First-principles data

trigonal Al3 As2 P1 [P3m1, no. 156] (+1.6% (0001) biaxial strain) was studied in PBEsol on HSE06 bands+SOC, where its electron mobility averaged over all directions at 300 K equals 432.9 cm²/(V s), its average electron mobility in the strained plane at 300 K equals 469.8 cm²/(V s), its μn (300 K, normal to strain plane) equals 358.9 cm²/(V s), its one-third of the trace of the hole mobility tensor at 300 K equals 218.5 cm²/(V s), its mean μp within the strained plane at T = 300 K equals 133.0 cm²/(V s) and its hole mobility μ⊥ at 300 K (perpendicular to the strain plane) equals 389.4 cm²/(V s).
monoclinic Se2 Te1 [C2, no. 5] (-2.25% (010) biaxial strain) was studied in PBEsol on HSE06 bands+SOC, where its electron mobility averaged over all directions at 300 K equals 64.86 cm²/(V s), its average electron mobility in the strained plane at 300 K equals 41.27 cm²/(V s), its μn (300 K, normal to strain plane) equals 112.1 cm²/(V s), its one-third of the trace of the hole mobility tensor at 300 K equals 130.4 cm²/(V s), its mean μp within the strained plane at T = 300 K equals 186.3 cm²/(V s) and its hole mobility μ⊥ at 300 K (perpendicular to the strain plane) equals 18.50 cm²/(V s).
wurtzite GaN [P63mc] (-2% biaxial strain in the (10-10) plane) was studied in PBEsol on HSE06 bands+SOC, where its electron mobility averaged over all directions at 300 K equals 1540 cm²/(V s), its average electron mobility in the strained plane at 300 K equals 1454 cm²/(V s), its μn (300 K, normal to strain plane) equals 1713 cm²/(V s), its one-third of the trace of the hole mobility tensor at 300 K equals 97.57 cm²/(V s), its mean μp within the strained plane at T = 300 K equals 120.2 cm²/(V s) and its hole mobility μ⊥ at 300 K (perpendicular to the strain plane) equals 52.37 cm²/(V s). Experiment gives GaN (2H, P63mc) an electron mobility of 900 cm²/(V s) (300 K, donor density 1e16 cm-3). Experiment gives unstrained GaN (hexagonal, P63mc) a hole mobility of 10 cm²/(V s) (300 K).
tetragonal ordered Mg0.25Zn0.75O [I-42m, no. 121] was studied in PBEsol on HSE06 bands+SOC, where its electron mobility averaged over all directions at 300 K equals 217.2 cm²/(V s), its basal-plane component of the electron mobility tensor at 300 K equals 218.2 cm²/(V s), its electron mobility along the c axis at 300 K equals 215.0 cm²/(V s), its μn (∥ stress, 300 K) equals 218.2 cm²/(V s) and its average electron mobility perpendicular to the stress at 300 K equals 216.6 cm²/(V s).
tetragonal Al1 Na1 O4 Zn2 [I-42m, no. 121] was studied in PBEsol on HSE06 bands+SOC, where its electron mobility averaged over all directions at 300 K equals 124.0 cm²/(V s), its basal-plane component of the electron mobility tensor at 300 K equals 129.5 cm²/(V s) and its electron mobility along the c axis at 300 K equals 113.0 cm²/(V s).
Hf3N4 [C2/m] was studied in PBEsol on HSE06 bands+SOC, where its electron mobility averaged over all directions at 300 K equals 101.9 cm²/(V s) and its one-third of the trace of the hole mobility tensor at 300 K equals 72.73 cm²/(V s).
Within PBEsol on HSE06 bands+SOC, rhombohedral As1 K1 Sn1 [R3m, no. 160] is found to have an electron mobility averaged over all directions at 300 K of 1536 cm²/(V s), a basal-plane component of the electron mobility tensor at 300 K of 1819 cm²/(V s), an electron mobility along the c axis at 300 K of 968.9 cm²/(V s), a one-third of the trace of the hole mobility tensor at 300 K of 89.00 cm²/(V s), a hole mobility within the (001) plane at 300 K of 31.74 cm²/(V s) and a μh (∥ c, 300 K) of 203.5 cm²/(V s).
tetragonal Ge1 N4 Si1 Zn2 [I-42m, no. 121] was studied in PBEsol on HSE06 bands+SOC, where its electron mobility averaged over all directions at 300 K equals 774.5 cm²/(V s), its basal-plane component of the electron mobility tensor at 300 K equals 850.8 cm²/(V s), its electron mobility along the c axis at 300 K equals 622.0 cm²/(V s), its μn (∥ stress, 300 K) equals 622.0 cm²/(V s), its average electron mobility perpendicular to the stress at 300 K equals 850.8 cm²/(V s) and its one-third of the trace of the hole mobility tensor at 300 K equals 31.56 cm²/(V s).